r²SCAN gives YAl [Pm-3m] a density of 4.12 g/cm³, an energy above competing phases of 41 meV/atom, a cohesive energy of 4.29 eV/atom and a states at Fermi level of 0.32 per eV per atom. As measured, YAl (Cmcm) has a density of 3.921 g/cm³ (X-ray density).